Calculated properties

When an ordered monolayer of the phosphonic acid C6H7O3P (R-PO(OH)2 → RPO3* + H2, R = phenyl) on Ag(111) (clean surface) (3.97 × 10¹⁴ molecules/cm², 2 per cell) is calculated with optB88-vdW on rev-vdW-DF2 geometries (remark: not checked against measurements), the ΔE_rxn per molecule (vs uncoated surface + gas, negative if favourable) is -0.29 eV.
We ran r²SCAN+rVV10 on rev-vdW-DF2 geometries on an ordered monolayer of the alcohol C12H26O (R-OH → RO* + H*, R = dodecyl, H* on a surface anion) on bare rutile GeO₂(110) (3.74 × 10¹⁴ molecules/cm², 2 per cell) (remark: not checked against measurements; sensitive to the slab's thickness; protons moved, so the layer isn't quite the equation's product) and found that its ΔE_rxn per molecule (vs uncoated surface + gas, negative if favourable) is -2.59 eV.
When an ordered monolayer of the phosphonic acid C4H11O3P (R-PO(OH)2 → RPO3H* + ½ H2, R = butyl) on clean θ-TaN(0001) (Ta-terminated) (3.36 × 10¹⁴ molecules/cm², 1 per cell) is calculated with r²SCAN+rVV10 on rev-vdW-DF2 geometries (remark: not checked against measurements; the uncoated surface has a lower, rebuilt form; a packing that reacted further is lower, so the layer may not last), the ΔE_rxn per molecule (vs uncoated surface + gas, negative if favourable) is -3.42 eV.
We ran BEEF-vdW on rev-vdW-DF2 geometries on an ordered monolayer of the thiol C11H24S (R-SH → RS* + ½ H2, R = undecyl) on bare Ni(111) (5.5 molecules per nm², 2 per cell) (remark: not checked against measurements) and found that its ΔE_rxn per molecule (vs uncoated surface + gas, negative if favourable) is -1.86 eV and its WF of the uncoated surface is 5.28 eV.
When an ordered monolayer of the thiol C8H18S (R-SH → RS* + H*, R = octyl, H* on a surface anion) on clean (100) facet of MgO (4.55 × 10¹⁴ molecules/cm², 2 per cell) is calculated with r²SCAN+rVV10 on rev-vdW-DF2 geometries (remark: not checked against measurements; protons moved, so the layer isn't quite the equation's product), the ΔE_rxn per molecule (vs uncoated surface + gas, negative if favourable) is -1.26 eV.
We ran optB88-vdW on rev-vdW-DF2 geometries on an ordered monolayer of the phosphonic acid C6H7O3P (R-PO(OH)2 → RPO3* + H2, R = phenyl) on Ta(110) (clean surface) (3.72 × 10¹⁴ molecules/cm², 2 per cell) (remark: not checked against measurements) and found that its ΔE_rxn per molecule (vs uncoated surface + gas, negative if favourable) is -4.61 eV.
We ran r²SCAN+rVV10 on rev-vdW-DF2 geometries on an ordered monolayer of the phosphonic acid C11H25O4P (R-PO(OH)2 → RPO3H* + ½ H2, R = 11-hydroxyundecyl) on bare Al(111) (3.63 molecules per nm², 1 per cell) (remark: not checked against measurements; a thicker slab binds a little more weakly) and found that its ΔE_rxn per molecule (vs uncoated surface + gas, negative if favourable) is -3.43 eV.
We ran rev-vdW-DF2 on an ordered monolayer of the carboxylic acid C13H23F3O2 (R-COOH → RCOO* + ½ H2, R = 12,12,12-trifluorododecyl) on Pt(111) (clean surface) (3.75 × 10¹⁴ molecules/cm², 1 per cell) (remark: not checked against measurements) and found that its ΔE_rxn per molecule (vs uncoated surface + gas, negative if favourable) is -1.24 eV, its reaction energy per unit area relative to the uncoated surface and gas-phase molecules (negative = favorable) is -4.7 eV/nm² and its WF of the uncoated surface is 5.99 eV.
When an ordered monolayer of the silanetriol C12H25F3O3Si (O-H* + R-Si(OH)3 → O-Si(OH)2R* + H2O, R = 12,12,12-trifluorododecyl) on 4H-SiC(0001), with one OH on each top Si atom (4.07 molecules per nm², 1 per cell) is calculated with optB88-vdW on rev-vdW-DF2 geometries (remark: not checked against measurements; on the hexagonally stacked one of this polytype's two terraces; the silanes aren't cross-linked), the ΔE_rxn per molecule (vs uncoated surface + gas, negative if favourable) is -1.88 eV.
When an ordered monolayer of the thiol C8H18S (R-SH → RS* + ½ H2, R = octyl) on clean (100) facet of TiC (4.29 × 10¹⁴ molecules/cm², 2 per cell) is calculated with rev-vdW-DF2 (remark: not checked against measurements), the ΔE_rxn per molecule (vs uncoated surface + gas, negative if favourable) is -1.32 eV, the reaction energy per unit area relative to the uncoated surface and gas-phase molecules (negative = favorable) is -5.6 eV/nm² and the WF of the uncoated surface is 4.69 eV.
We ran optB88-vdW on rev-vdW-DF2 geometries on an ordered monolayer of the alcohol C4H10O (R-OH → RO* + H*, R = butyl, H* on a surface anion) on bare rutile SnO₂(110) (3.11 × 10¹⁴ molecules/cm², 2 per cell) (remark: not checked against measurements; sensitive to the slab's thickness) and found that its ΔE_rxn per molecule (vs uncoated surface + gas, negative if favourable) is -2.16 eV.
We ran r²SCAN+rVV10 on rev-vdW-DF2 geometries on an ordered monolayer of the amine C10H6F17N (R-NH2 → RNH2*, R = 1H,1H,2H,2H-perfluorodecyl) on bare β-Ga2O3(010) (2.91 molecules per nm², 2 per cell) (remark: not checked against measurements; the uncoated surface has a lower, rebuilt form) and found that its ΔE_rxn per molecule (vs uncoated surface + gas, negative if favourable) is -2.68 eV.